Computed values

1. wurtzite gallium nitride (P6$_{3}$mc, hexagonal), Li$_\text{i}$-Fe$_\text{Ga}$ pair, charge 0, spin 2, about Cs symmetry, nucleus: Ga with 4 N at 1.92 to 2.00 Å and 1 Li at 2.36 Å, 3.39 Å from the atom with the most spin, mean of 2 alike: HSE (remark: the isotropic part lacks core polarization) smallest-magnitude principal value of the ⁶⁹Ga hyperfine tensor 4.54 MHz, intermediate-magnitude principal value of the ⁶⁹Ga hyperfine tensor 5.28 MHz, largest-magnitude principal value of the ⁶⁹Ga hyperfine tensor 6.54 MHz
2. diffusion of O along the boundary of a Σ7 (321)[-111] symmetric tilt bicrystal of fcc Cu: RPBE (remark: the same calculation in r2SCAN missed its lab check) segregation energy, E$_{seg}$, with respect to the most stable bulk site in Cu (negative for attraction) -0.78 eV
3. amorphous Ga-Zn oxide (Ga:Zn = 1:5), O atom (neighbours Ga at 1.83 Å (which has 4 O), Zn at 2.04 Å (4 O), Zn at 2.08 Å (4 O), Zn at 2.23 Å (5 O); 3.88 Å from the defect) at an O vacancy (charge +2; the missing O was bonded to 4 Zn; nearest metals Zn at 1.6 Å, Zn at 1.9 Å, Zn at 2.2 Å, Zn at 2.5 Å and Zn at 3.1 Å): r2SCAN with a full core hole (remark: such values missed their lab check; a learned potential made the glass; includes a lasting rearrangement of the glass) O K-edge absorption onset shift relative to the same atom without the defect -0.56 eV, defect-induced shift of the same atom's O K-edge absorption centroid -0.10 eV
4. amorphous In-Ga-Zn-O (In:Ga:Zn = 1:1:2), O atom (bonded to 1 In and 2 Zn; to 2 In and 2 Zn without the defect; 2.14 Å from the defect) at an O vacancy (charge 0; the missing O was bonded to 1 In and 2 Zn; nearest metals Zn at 1.9 Å, Zn at 2.0 Å, Ga at 2.7 Å, In at 2.7 Å and Zn at 3.5 Å): LAK on r2SCAN geometries (remark: such values missed their lab check; a learned potential made the glass) ¹⁷O quadrupolar coupling constant C_Q -2.64 MHz
5. Ru (P63/mmc), ordered alloy with V on 1 of 16 Ru sites, neutral Ru15V cell of symmetry P-6m2, in tension along [0001], other stresses relaxed: r²SCAN transverse strain perpendicular to the loading direction and to [2-1-10] at 1% tensile strain -0.2 %, transverse strain perpendicular to the loading direction and to [2-1-10] at 2.5% tensile strain -0.5 %, transverse strain perpendicular to the loading direction and to [2-1-10] at 5% tensile strain -1.0 %, transverse strain perpendicular to the loading direction and to [2-1-10] at 7.5% tensile strain -1.4 %, transverse strain perpendicular to the loading direction and to [2-1-10] at 8.8% tensile strain -1.6 %, transverse strain perpendicular to the loading direction and to [2-1-10] at 10% tensile strain -1.7 %
6. Ir$_{50}$Ti$_{50}$ (amorphous), melted and then quenched: GGA-PBEsol (remark: a learned potential made the glass) typical distance from each Ir atom to its closest Ir neighbor 2.68 Å, typical nearest-neighbour distance from Ir to Ti 2.50 Å, typical distance from each Ti atom to its closest Ti neighbor 2.85 Å
7. gas-phase reaction Ta(CH$_{3}$)$_{3}$Cl$_{2}$ + HCOOH → Ta(HCOO)(CH$_{3}$)$_{2}$Cl$_{2}$ + CH$_{4}$: r2SCAN-D4//ωB97X-D3(BJ) (remark: the same calculation in ωB97M-V missed its lab check on transition metals' reaction enthalpies) ΔH of reaction at 298 K -149.8 kJ mol⁻¹
8. quartz-type germanium dioxide, H$_\text{i}$-Al$_\text{Ge}$ pair, charge +1, spin 1/2, about C1 symmetry, nucleus: O with 1 Al at 1.69 Å and 1 Ge at 1.73 Å, 2.8 Å from the atom with the most spin: HSE (remark: HSE06, which gave the structure, may spread the hole too far) ¹⁷O hyperfine coupling (A$_{xx}$ + A$_{yy}$ + A$_{zz}$)/3 -2.42 MHz, electron–nuclear dipolar coupling constant T for ¹⁷O (A∥ = A$_{iso}$ + 2T) -8.09 MHz, ¹⁷O quadrupole coupling constant -5.53 MHz, electric field gradient asymmetry parameter 0.33, Voronoi spin population of the atom 0.046 electrons, s-orbital spin population in the atom's PAW sphere 0.001 electrons
9. amorphous In-Ga-Zn-O (In:Ga:Zn = 1:2:1), Zn atom (bonded to 4 O; to 5 O without the defect; 3.19 Å from the defect) at an O vacancy holding one H (charge +1; as H on metal; the missing O was bonded to 1 In and 2 Ga; nearest metals Ga at 1.6 Å, Ga at 2.8 Å, In at 2.8 Å, In at 2.9 Å and Zn at 3.2 Å): r²SCAN (remark: not checked against measurements; a learned potential made the glass; without the cell's charged background, about 0.2 eV higher per unit of positive charge; with the core hole its sign may differ) initial-state ΔBE(Zn 1s) vs. the Zn mean in the defect-free film 0.02 eV, Zn 1s binding energy shift without final-state effects, relative to the same atom in the absence of the defect 0.16 eV
10. Nb/W(110), single adatom at a close-packed step: transition-state theory on r2SCAN+rVV10 (remark: this method missed its lab check on barriers; the slab's magnetism may be an artefact) Γ$_{hop}$ per path for step descent at 25 °C 1.2e-21 s⁻¹, Γ$_{hop}$ per path for step descent at 100 °C 6e-15 s⁻¹, Γ$_{hop}$ per path for step descent at 250 °C 2.7e-07 s⁻¹, Γ$_{hop}$ per path for step descent at 400 °C 0.0047 s⁻¹
11. CoCl$_{2}$(10-14) slab with one more CoCl$_{2}$ unit, reaction Co* + Cl* + HNMe2(g) → Co(NMe2)* + HCl(g) at the added Co atom (originally bonded to 4 Cl), surface unit cell of 1.49 nm²: rev-vdW-DF2//r2SCAN+rVV10 (remark: not checked against measurements; its electronic state is in doubt) reaction energy for uptake of the ligand 0.04 eV
12. 3C-silicon carbide, Cu$_\text{Si}$ defect, μ$_{tot}$(q = 0) = 3 μB, μ$_{tot}$(q = -1) = 2 μB: HSE (remark: the spin is unsure; such energies were too low in their lab check) E$_{em}$ for electron capture at q = 0 (vertical, if radiative) 0.60 eV, vertical optical ionization energy, electron to the conduction band, initial charge state -1 1.13 eV, vertical transition energy for radiative hole capture, initial charge state -1 1.09 eV, vertical excitation energy from the VBM to the defect level, initial charge state 0 1.62 eV
13. cubic cadmium telluride (F-43m, cubic), N_Te at the Te core of the 30° Shockley partial dislocation, dislocation with b = 1/6⟨112⟩ and u = ⟨110⟩ on the (111) slip plane, lowest-energy core found, one defect per 18.5 Å of dislocation: HSE06 on r2SCAN geometries (remark: the same calculation in r2SCAN missed its lab check in Si; includes the potential of a charged line, which depends on the cell) E$_{bind}$ to the dislocation, positive when bound, E$_{F}$ at 57% of E$_{g}$ from the valence band maximum, q$_{core}$ = +1 and q$_{bulk}$ = -1 0.47 eV, segregation energy to the dislocation for charge state -1, sign chosen so that positive means attraction -0.11 eV
14. tetragonal tantalum phosphide (I4$_{1}$md, tetragonal), freestanding 0.57-nm-thick (001)-oriented thin film, 4 atomic layers thick, inequivalent surfaces, Ta-terminated top covered by an ordered hydrogen overlayer at 9 atoms nm⁻², T = 300 K, current ∥ the less conductive in-plane ⟨100⟩ axis: RPBE on rescaled r2SCAN geometries (remark: not checked against measurements; the relaxation wasn't fully converged; functionals differ widely on its moments; another spin state competes) ballistic conductance per width G/W at -0.2 eV relative to the Fermi level 3.33 G₀/nm, ballistic conductance per width G/W at -0.1 eV relative to the Fermi level 2.75 G₀/nm, ballistic conductance per width G/W at +0.1 eV relative to the Fermi level 3.26 G₀/nm, ballistic conductance per width G/W at +0.2 eV relative to the Fermi level 2.03 G₀/nm
15. gaseous TeMe(NHtBu), name: (tert-butylamido)(methyl)tellurium: G0W0@ωB97X-D3(BJ)//ωB97X-D3(BJ) (remark: not checked against measurements) binding energy of occupied level 2, counted from the highest, with levels of like energy grouped 8.7 eV, binding energy of occupied level 3, counted from the highest, with levels of like energy grouped 11.1 eV, binding energy of occupied level 4, counted from the highest, with levels of like energy grouped 11.3 eV, binding energy of occupied level 5, counted from the highest, with levels of like energy grouped 12.1 eV, binding energy of occupied level 6, counted from the highest, with levels of like energy grouped 12.4 eV, binding energy of occupied level 7, counted from the highest, with levels of like energy grouped 13.1 eV
16. non-crystalline Ta$_{3}$N$_{5}$, one Ar atom, at the minimum-energy site of one simulation cell, centre 2.82 Å from the closest atom of the guest-free glass, closest contact Ar···N = 2.90 Å: r2SCAN+rVV10 (remark: not checked against measurements; a learned potential made the glass) E$_{sol}$ (vs. free gas, < 0 if bound) 0.08 eV, ZPE correction to the solution energy 0.02 eV
17. an adatom of Ni on free-standing monolayer SnSe (puckered): HSE (remark: the same atoms are lower as another defect; an unsure charge correction; such values missed their lab check) (1+/2+) CTL above the VBM -0.09 eV, (1+/2+) CTL below the CBM 1.69 eV, ε(+2/+1) vs. vacuum -4.87 eV
18. HfO2 on Ge(001), Ge atom (bonded to 3 Ge at 2.51 to 2.61 Å; 0.0 Å from the defect's centre; 0.2 Å into the Ge from the interface) at a Ge dangling bond (backed by three Ge) (charge -1; 0.2 Å into the Ge from the interface) in a stack: HSE (remark: one small model of the interface) q$_{IAO}$(Ge) in the ground state -0.16 e
19. interstitial Ru in amorphous La$_{2}$O$_{3}$, charge state q = +3, electron chemical potential at midgap, average over the cells' most stable sites: r2SCAN+rVV10 on r2SCAN geometries (remark: not checked against measurements; a learned potential made the glass; the glass settled further in some cells) heat of solution relative to bulk Ru 0.73 eV
20. rock-salt MgO with 4 B for Mg and 2 Mg vacancies per 16 formula units, lowest-energy config. found, zero-stress cell, s.g. Cm, pc axes a ≤ b ≤ c, monodomain, const. strain, 0 K: LDA (remark: the same calculation in r2SCAN+rVV10 missed its lab check; the rock-salt cell is partly reconstructed; r2SCAN+rVV10 misses the rise in permittivity seen in real (Be,Mg)O films) orientationally averaged static dielectric constant 7.44, static dielectric constant ε$_{0}$ in the a direction 7.34, zero-frequency dielectric constant for E ∥ b 7.34, c-axis static κ 7.63
21. interstitial C at the coincidence interface of Si-terminated CoSi2(111) with N-terminated wurtzite AlN(000-1), areal solute density 1/1.10 nm⁻², commensurate 9:13 surface cells, θ = 13.9°, ε(AlN) = 0.7%, 0.7%: RPBE (remark: the same calculation in r2SCAN missed its lab check; an idealized interface, with no sites tried inside the AlN; it's nearly two separate defects in one place; on the faces it's nearly two separate defects; the conductor would break within itself first) effect of solute on work of separation, per solute atom, Rice-Wang (positive = cohesion-enhancing, negative = embrittling), CoSi$_{2}$-side fracture surface carrying the solute 0.80 eV
22. clean cubic TaN(100) in a distorted geometry, surface Ta atom (bonded to 5 N, and to Cl of the adsorbate; 0.5 Å below the adsorbate-free surface's top heavy atom) beside adsorbed atomic Cl, adsorbate coverage of 0.65 per nm²: PBEsol ΔSCF on r2SCAN+rVV10 geometries (remark: its lab check passed, but had no case like this; the thin slab distorts; the surface is metastable, as it has a lower form; the slab is probably too thin, so it may be 0.4 eV off; its calibration, in a metal, may not carry over) Ta 4f7/2 BE (vs. E$_{F}$, one-point calibration to experiment) 23.85 eV
23. Ru$_{36}$Si$_{54}$O$_{10}$ (amorphous), melted and then quenched: GGA-PBEsol (remark: its elements have begun to separate, so it may depend on the cell's size; a learned potential made the glass) typical distance from each O atom to its closest O neighbor 2.54 Å, typical nearest-neighbour distance from O to Ru 3.28 Å, typical nearest-neighbour distance from O to Si 1.67 Å, typical distance from each Ru atom to its closest Ru neighbor 2.83 Å, typical nearest-neighbour distance from Ru to Si 2.34 Å, typical distance from each Si atom to its closest Si neighbor 2.55 Å
24. alpha-Al2O3 (R-3c), Ga on Al's site next to interstitial Cu, charge +2, spin 1/2, about C1 symmetry, nucleus: Ga with 6 O at 1.86 to 2.17 Å, part of the defect, 3.76 Å from the atom with the most spin: r2SCAN on HSE06 geometries ⁶⁹Ga quadrupole coupling constant 15.1 MHz, Voronoi spin population of the atom 0.003 electrons
25. amorphous Ga2O3, Ga atom (neighbours O at 1.85, 1.87, 1.89, 1.97 and 2.12 Å; nearest metal Ga at 3.00 Å; 4.21 Å from the defect) at an O vacancy with one H 2.1 Å away (charge 0; as H on metal; the missing O was bonded to 2 Ga; the metals nearest to the vacant site are Ga at 1.2 Å, Ga at 2.2 Å, Ga at 3.2 Å, Ga at 3.5 Å and Ga at 3.5 Å): HSE06 on r2SCAN geometries (remark: a learned potential made the glass; this form is never the stable one in HSE06) s-orbital spin population in the atom's PAW sphere 0.001 electrons, p-projected spin density integrated over the atomic PAW sphere 0.001 electrons, atomic d spin population ρ$_{d}$ within the PAW radius 0.001 electrons
26. hexagonal La2O3 (P-3m1), Ge on La's site, net spin 1 μB at charge 0 and 0 μB at charge -1, in a metastable form at charge 0: HSE (remark: one charge is never the lowest (negative U); the host also self-traps holes; such energies were too low in their lab check) vertical transition energy for radiative hole capture, initial charge state -1 1.14 eV, vertical excitation energy from the VBM to the defect level, initial charge state 0 3.71 eV
27. Ge(100)-(2×1) with one SH and one H on each dimer (SH all on the same side of the row) and adsorbed CF$_{2}$, coverage 0.78 × 10¹⁴ cm⁻², molecular state: r2SCAN+rVV10 (remark: at best metastable, as a reacted form is lower in r2SCAN+rVV10) net charge of the adsorbed species by Bader partitioning -0.07 e, vacuum level shift ΔE$_{vac}$ due to adsorption -0.01 eV
28. In-Ga-O in the amorphous phase (In:Ga at. ratio 1:2), O atom (bonded to 2 In and 1 Ga; 3.30 Å from the defect) at an O vacancy (charge +2; the missing O was bonded to 2 In and 1 Ga; nearest metals Ga at 2.2 Å, In at 2.5 Å, Ga at 2.5 Å, In at 2.9 Å and In at 3.5 Å): LAK on r2SCAN geometries (remark: such values missed their lab check; a learned potential made the glass) ¹⁷O quadrupolar coupling constant C_Q 3.43 MHz
29. silicon diffusion along the Σ11 (113)[1-10] symmetric tilt grain boundary in face-centered cubic aluminum: GGA-PBEsol (remark: the same calculation in r2SCAN missed its lab check) Si_Al–V_Al pair migration barrier along [1-10] 0.29 eV, Si_Al–V_Al pair migration barrier along [33-2] 0.62 eV, E$_{m}$^[1-10] (Si interstitial/interstitialcy) 0.61 eV, E$_{m}$^[33-2] (Si interstitial/interstitialcy) 0.78 eV
30. transition state 2 for Ti-N bond breaking by aqueous HCl in the oxidized Ti-nitride surface model cluster TiF$_{3}$-NHTi(OH)$_{3}$, 3 further explicit waters, etchant at 1 mol/L, its parts already together, a path on which the metal first binds the new group; at this point: Ti-N breaks: B3LYP-D4/C-PCM distance between the central Ti and the leaving N 3.129 Å, abs(ν$_{imag}$) 77 cm-1
31. aqueous oxidation of the Si-H bond of Si-H on the dimer of a nine-atom cage cut from Si(100) and capped with H (a cluster model of silicon) by H2O2 with F⁻, 3 additional explicit water molecules, 1 M preassociated etchant, stepwise oxidation: r2SCAN-D4/SMD//B3LYP-D4 (remark: this method missed its lab check) Gibbs free energy barrier at 25 °C (largest rise from the reactants or any preceding minimum) 79.6 kJ mol⁻¹, base-10 logarithm of the per-bond Eyring rate in s⁻¹ at 25 °C and a pre-associated etchant concentration of 1 mol L⁻¹ -1.2
32. cubic Ga$_{3}$AlP$_{4}$ (P-43m, cubic), Y$_\text{Ga}$ defect, ordered phase of the alloy, optimal growth conditions for incorporation, chemical potentials of -2.7 eV (Y) and 0 eV (Ga) relative to their elemental references: r2SCAN with HSE06 band edges (remark: not converged with the cell's size; the defect may not keep this charge in a larger cell; not checked against measurements) formation energy in the +1 charge state with the Fermi level at the valence band maximum 3.00 eV, formation energy in the -1 charge state with the Fermi level at the valence band maximum 5.01 eV, formation energy in the -2 charge state with the Fermi level at the valence band maximum 7.79 eV